Computed values

Crystal; Symmetry; System; Theory; Remark; Result
hcp Cu; -; -; PBEsol; -; lowest optical phonon at the zone centre (negative if imaginary) 111.3 cm⁻¹
Ni4GeSi3; Pm; biaxially strained by +2.4% in the (001) plane; PBEsol; -; "longest distance from Ni to its first shell of neighbours 2.841 Å; strain normal to the (001) plane -2.657 %"
HfSnGe2O8; Cmm2; -1.2% biaxial strain in the (010) plane; PBEsol; -; "hole mass (harmonic mean over directions) 1.633 m_e; energy relative to the unstrained cell 6.341 meV/atom; mean in-plane stress, positive in tension -7.557 GPa"
Bi2RuFeO6; R3; biaxially strained by -2.4% in the (0001) plane; PBE; "not the ground state; doubtful"; net moment 0.40 μB per atom
Ta3W3Al2C4; P-3m1; -; PBE; -; energy of formation -0.27 eV per atom
PtSi; F-43m; pressurized to 12 GPa; PBE; without LO-TO splitting; top optical phonon 405 cm⁻¹
MoRu2Al; Fm-3m; -; LDA; without LO-TO splitting; top optical phonon 322 cm⁻¹
Mo2ReS5Se; -; 2D sheet, biaxially strained in plane by +1.6%; PBE; -; "energy relative to the unstrained cell 6.084 meV/atom; mean in-plane stress, positive in tension 2.233 N/m"
GeBi2Te4; -; 2D sheet; r²SCAN; doubtful; ionization potential 4.77 eV
CoPd3; P4/mmm; at 4 GPa; PBEsol; -; "lattice constant a 3.102 Å; lattice constant c 5.641 Å; density 11.57 g/cm³; mean distance to the nearest neighbour 2.584 Å; shortest distance from Pd to its first shell of neighbours 2.558 Å; longest distance from Pd to its first shell of neighbours 3.102 Å"
K2TlBiCl6; Fm-3m; -; SCAN; -; calculated band gap 2.06 eV
BiAlO3; R3m; -; r²SCAN; doubtful: it includes the strain energy of another functional's geometry; energy relative to the R3c structure 3.75 meV/atom
CoPdNi2Si8; Cm; biaxially strained by +0.8% in the (010) plane; PBEsol; -; volume 13.6 Å³ per atom
TaCd3; Pm-3m; biaxially strained by +1% in the (001) plane; r²SCAN; -; volume 19.5 Å³ per atom
WSe3; P4/ncc; -3% biaxial strain parallel to (001), zero out-of-plane strain; GFN1-xTB (tight binding); doubtful: it relaxed to a cell whose proportions differ from the given one's by over 8%; mean electron mass 0.62 electron masses
B2NP; P-6m2; pressurized to 4 GPa; LDA; -; hole mass (harmonic mean over directions) 0.086 m_e